DFT results

Crystal; Symmetry; Functional; Formation energy [eV/atom]
MoCrAs3P; Cm; r2SCAN meta-GGA; -0.22